Within r²SCAN molecular dynamics, the recoil ejection of Cu from the surface of pristine Cu(111) after an uptake of 6.1 F atoms nm⁻² (kick along the outward normal to Cu, 9 Cu-Cu and 1 Cu-F bonds to the surface, 1.44 Å below the highest atom, 0.66 nm² cell at 0 K) (remark: not checked against measurements) is found to have an outward kinetic energy of the emitted copper atom far from the surface, estimated for a recoil of 6.055 eV of 0.42 eV and an outward kinetic energy of the emitted copper atom far from the surface, estimated for a recoil of 6.618 eV of 0.95 eV.